When InGaNAs (P3m1) is calculated with TPSS, the average DOS within approximately ±0.2 eV of the Fermi level is 0.369 states/eV per atom.